Calculated properties

According to PBEsol, CuGe2As3 (Imm2) has an elastic Debye temperature of 306.4 K.
According to r2SCAN+SOC, germanium at a substitutional site (Ge_Ir) in fcc Ir (substitution level 1/27) has a substitution energy of 0.7 eV.